D022 Al3Hf (I4/mmm), averaged over orientations, single crystal with fully diffuse surfaces, D022 structure by r2SCAN + SOC + a Boltzmann size-effect model (remark: not checked against measurements; its bulk resistivity comes from a calculation that missed its lab check) -> 295 K resistivity of a square nanowire, 5 nm × 5 nm cross-section 39.0 micro-ohm cm, 295 K resistivity of a square nanowire, 10 nm × 10 nm cross-section 24.2 micro-ohm cm, 295 K resistivity of a square nanowire, 20 nm × 20 nm cross-section 16.6 micro-ohm cm, 295 K resistivity of a square nanowire, 50 nm × 50 nm cross-section 12.2 micro-ohm cm
alpha-quartz SiO₂ (P3₂21), P–Ga complex (P_Si–Ga_Si), charge 0, atom: O with 1 P at 1.49 Å and 1 Ga at 1.90 Å, 1.5 Å from the defect by PBEsol ΔSCF on r2SCAN geometries (remark: such values missed their lab check) -> ΔEB(O 1s) relative to the perfect crystal 0.28 eV
gas-phase dissociative ionization e⁻ + SiMe3(Me-amd) → SiMe3 + Me-amd⁺ (rearranged) + 2 e⁻, Me-amd: N,N'-dimethylacetamidinato by B2GP-PLYP-D3(BJ)//ωB97X-D3(BJ) (remark: not checked against measurements) -> 0 K thermochemical threshold energy 12.28 eV
HfZrO4 (Cmmm), As on Zr's site by r²SCAN -> arsenic Bader net charge at a total defect charge of +1 2.80 e, arsenic Bader net charge at a total defect charge of -1 1.82 e